crystal  space group  system  method  remark  result  experiment
BiTeCl  P63mc  -  GGA-PBEsol  -  harmonic average of the effective mass of holes over crystal directions 0.728 mₑ  -
Cu<sub>3</sub>Na<sub>3</sub>P<sub>2</sub>Se<sub>8</sub>  P1  -  GGA-PBEsol  doubtful  harmonic average of the effective mass of holes over crystal directions 0.854 mₑ  -
strontium lanthanum copper telluride SrLaCuTe<sub>3</sub>  P2<sub>1</sub>/m  -  r2SCAN+D3(BJ)-ATM  doubtful  harmonic average of the effective mass of holes over crystal directions 0.754 mₑ  -
TiZr<sub>2</sub>S<sub>4</sub>Se<sub>2</sub>  Cm  isolated sheet, 2-layer  optB88-vdW  -  harmonic average of the effective mass of holes over crystal directions 0.237 mₑ  -
Cd<sub>3</sub>Zn<sub>3</sub>S<sub>4</sub>Se<sub>2</sub>  P1  -  r²SCAN  -  harmonic average of the effective mass of holes over crystal directions 0.363 mₑ  -
calcium metatantalate  C2/m  -  GGA-PBEsol  doubtful  harmonic average of the effective mass of holes over crystal directions 1.351 mₑ  -
Li<sub>2</sub>MgSiSe<sub>4</sub>  I-42m  -  GGA-PBEsol  -  harmonic average of the effective mass of holes over crystal directions 1.204 mₑ; arithmetic mean of the Voigt and Reuss shear moduli 14.47 GPa; Hill Young's modulus E<sub>H</sub> 38.50 GPa; elastic modulus C<sub>11</sub> 55.35 GPa; elastic modulus C<sub>12</sub> 37.35 GPa; elastic modulus C<sub>13</sub> 29.29 GPa  -
zirconium dioxide  Pbcn  -  HSE06  -  harmonic average of the effective mass of holes over crystal directions 2.140 mₑ; arithmetic mean of the Voigt and Reuss shear moduli 72.81 GPa; Hill Young's modulus E<sub>H</sub> 190.7 GPa; ν<sub>H</sub> 0.310; polycrystalline longitudinal elastic wave velocity v<sub>l</sub> 6.925 km s⁻¹; speed of sound (shear waves, polycrystal) 3.636 km s⁻¹  ZrO2 (phase not stated): shear modulus = 95 GPa (ceramic, 298 K, dense, CaO-stabilised), Young's modulus = 190 GPa (298 K), Poisson's ratio = 0.3 (ceramic), longitudinal speed of sound = 7020 m/s (ceramic, sample density 5.70 g/cm3), transverse speed of sound = 3660 m/s (ceramic, sample density 5.70 g/cm3)
indium gallium aluminum telluride InGa<sub>3</sub>Al<sub>2</sub>Te<sub>6</sub>  Cm  -  r2SCAN+D3(BJ)  -  harmonic average of the effective mass of holes over crystal directions 0.502 mₑ; ΔH<sub>mix</sub> relative to Ga<sub>2</sub>AlTe<sub>3</sub> (C2/m) and In<sub>2</sub>AlTe<sub>3</sub> (C2/m) 0.878 meV atom⁻¹  -
barium strontium tin sulfide BaSr<sub>3</sub>SnS<sub>5</sub>  Cm  -  GGA-PBEsol  doubtful  harmonic average of the effective mass of holes over crystal directions 0.384 mₑ  -
zinc vanadium oxide ZnVO<sub>3</sub>  P-1  -  r²SCAN  doubtful  harmonic average of the effective mass of holes over crystal directions 5.843 mₑ  -
Hf2SnGeO8  I-4m2  -  rSCAN  -  harmonic average of the effective mass of holes over crystal directions 1.570 mₑ  -
ordered In<sub>0.25</sub>Al<sub>0.75</sub>As<sub>0.5</sub>Sb<sub>0.5</sub>  Cm  -  N12  -  harmonic average of the effective mass of holes over crystal directions 0.180 mₑ; arithmetic mean of the Voigt and Reuss shear moduli 31.43 GPa; Hill Young's modulus E<sub>H</sub> 79.88 GPa; ν<sub>H</sub> 0.271; theoretical Vickers hardness (H<sub>v</sub>, empirical model) 4.746 GPa; polycrystalline longitudinal elastic wave velocity v<sub>l</sub> 4.670 km s⁻¹  -
potassium scandium fluoride K<sub>3</sub>ScF<sub>6</sub>  C2/m  -  r2SCAN+rVV10  doubtful  harmonic average of the effective mass of holes over crystal directions 6.549 mₑ  -
Ta<sub>2</sub>ScYN<sub>4</sub>O<sub>2</sub>  Cm  -  GGA-PBEsol  -  harmonic average of the effective mass of holes over crystal directions 0.915 mₑ; ΔH<sub>mix</sub> relative to YTaN<sub>2</sub>O (Ima2) and ScTaN<sub>2</sub>O (Ima2) 3.932 meV atom⁻¹  -
ordered Cd<sub>0.8</sub>Hg<sub>0.2</sub>Se<sub>0.2</sub>Te<sub>0.8</sub>  Imm2  -  MS1  -  harmonic average of the effective mass of holes over crystal directions 0.150 mₑ  -
ordered InCuHfSe<sub>0.5</sub>S<sub>2.5</sub>  Pm  -  GGA-PBEsol  doubtful: the gap is so narrow that the bands may be inverted  harmonic average of the effective mass of holes over crystal directions 0.368 mₑ  -
Na<sub>4</sub>C<sub>4</sub>P<sub>3</sub>N  Fmm2  -  TASK  doubtful  harmonic average of the effective mass of holes over crystal directions 1.753 mₑ  -
ScInSi2O7  Imma  -  rSCAN  -  harmonic average of the effective mass of holes over crystal directions 1.135 mₑ  -
MnBaAs<sub>2</sub>O<sub>8</sub>  C2/m  -  MGGAC  not the ground state; doubtful  harmonic average of the effective mass of holes over crystal directions 3.022 mₑ  -
monoclinic Mg2ZnCd3SeSTe4  Cm  -  r²SCAN  -  harmonic average of the effective mass of holes over crystal directions 0.331 mₑ; ΔH<sub>mix</sub> relative to Mg<sub>3</sub>Cd<sub>3</sub>SeSTe<sub>4</sub> (Cm) and Zn<sub>3</sub>Cd<sub>3</sub>SeSTe<sub>4</sub> (Cm) -1.867 meV atom⁻¹  -
B<sub>5</sub>P<sub>2</sub>AsSb<sub>2</sub>  R3m  -  BLYP+D3(BJ)  -  harmonic average of the effective mass of holes over crystal directions 0.263 mₑ  -
francium rubidium hydride FrRb<sub>4</sub>H<sub>5</sub>  Immm  -  r²SCAN  doubtful  harmonic average of the effective mass of holes over crystal directions 0.879 mₑ  -
K2MgSnS4  I-42m  -  r²SCAN  -  harmonic average of the effective mass of holes over crystal directions 1.054 mₑ; arithmetic mean of the Voigt and Reuss shear moduli 16.98 GPa; Hill Young's modulus E<sub>H</sub> 42.30 GPa; elastic modulus C<sub>11</sub> 50.68 GPa; elastic modulus C<sub>12</sub> 11.48 GPa; elastic modulus C<sub>13</sub> 9.39 GPa  -